Computed values

tungsten at the Σ3 (112)[11̄0] symmetric tilt grain boundary in fcc rhodium, one solute per 0.71 nm² of GB, occupying the Rh site that is most compressed by DFT (r2SCAN) (remark: this method missed its lab check) => segregation energy ΔE_seg from a bulk Rh substitutional site (negative if bound) 0.07 eV